DFT results

crystal  space group  method  volume [Å³/atom]
CuIn  P6₃/mmc  HSE06 hybrid DFT  19.2